First-principles data

According to r²SCAN+rVV10, Pm-3m TmIn3(100) on Aea2 Si2CN4(100) (remark: this method failed a lab check: work of separation) has a work of separation W<sub>sep</sub> of 1.66 J/m².

At the r²SCAN+rVV10 with HSE06 band edges level, the body-centered cubic V(100)/tetragonal Sr<sub>4</sub>As<sub>2</sub>O(001) interface (remark: this method failed a lab check: a barrier's change between two metals on one substrate) shows an n-SBH of -0.03 eV and a p-SBH of 1.77 eV.